Simulation summary

Calculations on ScY2GaN4 (space group R-3m) with GGA-PBEsol yield a static dielectric constant of 56.2. With GGA-PBE, we obtain for zinc-blende GaP (space group F-43m) (+1% biaxial strain in the (001) plane) an electron effective mass of 0.32 electron masses. As measured, GaP (F-43m) has an electron mass of 0.25 m_e (n-type, cyclotron mass, B along [100], pulsed-field cyclotron resonance). With PET-MAD-S 1.6 (machine-learned potential), we obtain for AlBAs2 (space group R3m) a mean lattice thermal conductivity at 300 K of 85.49 W/(m K), a lattice thermal conductivity across the c axis at 300 K of 83.70 W/(m K), a lattice thermal conductivity along the c axis at 300 K of 89.06 W/(m K) and a mean lattice thermal conductivity at 300 K with a single isotope of each element of 86.46 W/(m K). Calculations on B2 AuZn (-0.5% strain applied along the [111] axis) with GGA-PBE yield a resistivity times mean free path, ρλ (in the basal plane) of 8.488 10⁻¹⁶ Ω m², a resistivity times mean free path, ρλ (along c) of 8.163 10⁻¹⁶ Ω m², an energy relative to the unstrained cell of 0.213 meV/atom and a uniaxial stress, positive in tension of -0.851 GPa. Calculations on B2 TiRu (space group Pm-3m) (at 1.5 GPa) with GGA-PBE yield a density of states within about 0.2 eV of the Fermi level of 0.258 states/eV per atom, a mean Fermi velocity of 7.107 10⁵ m/s, a Drude plasma energy (mean over directions) of 4.800 eV and a resistivity times mean free path, ρλ (mean over directions) of 15.10 10⁻¹⁶ Ω m². With PBE+D3, we obtain for MgZnTe2 (space group P-4m2) ((001) plane strained biaxially by +1%) a hole mass (harmonic mean over directions) of 0.271 m_e, an energy relative to the unstrained cell of 0.912 meV/atom and a mean in-plane stress, positive in tension of 0.458 GPa. With PBE0@PBE, we obtain for NaTlO2 (space group R-3m) a theoretical band gap of 2.43 eV. Calculations on 3C-SiC (space group F-43m) (-1% uniaxial strain along [001]) with HSE yield a theoretical smallest direct gap of 5.760 eV. In experiments on unstrained SiC (3C, F-43m), the smallest direct gap is 6.0 eV (298 K).